DFT results

[r²SCAN] orthorhombic ordered Mg0.5Zn0.5O in Pmc2_1, C_i defect, ordered phase of the alloy: d_min(C–O), q = +4 = 1.28 angstrom, d_min(C–O), q = +2 = 1.29 angstrom, d_min(C–O), q = +1 = 1.23 angstrom, d_min(C–O), q = 0 = 1.31 angstrom
[HSE06] zircon-type HfSiO4, C_O defect (remark: this charge state isn't settled): d_min(C–O), q = +1 = 1.49 angstrom, off-center displacement of C (charge state +1) = 0.85 angstrom